We ran r²SCAN on a (010) slab of monoclinic copper niobate (top layer half a plane of Cu, then O, O, Nb, O, O, Nb, O, O and Cu) and found that its outer atoms move out from slab middle (Cu) is -0.86 Å.
We ran r²SCAN+U on a (11-20) slab of rhombohedral Sr3CaMnO6 (strontium calcium manganese oxide) in R-3c (top layer 2 Sr, then 2 O) and found that its outer atoms move out from slab middle (Sr) is -0.20 Å.